DFT results

Q: What does r²SCAN give for an O atom (bonded to 2 In and 1 Ga; to 2 In and 2 Ga without the defect; 2.52 Å from the defect) at interstitial H (charge -1; as a hydroxyl; nearest metals Ga at 2.4 Å, In at 2.5 Å, Ga at 2.8 Å, Ga at 2.9 Å and In at 3.0 Å) in amorphous indium gallium zinc oxide with an atomic ratio of In:Ga:Zn = 1:2:1 (remark: not checked against measurements; a learned potential made the glass; it may ionize in a larger cell; metals trap two of the electrons, and in HSE06 such forms are almost never as stable as charge +1; includes a lasting rearrangement of the glass; without the cell's charged background, about 0.2 eV higher per unit of positive charge; with the core hole its sign may differ)?
A: The initial-state O 1s core-level shift (CLS) from the mean O binding energy in the defect-free film is -0.66 eV and the change in the atom's initial-state O 1s binding energy on introducing the defect is -0.53 eV.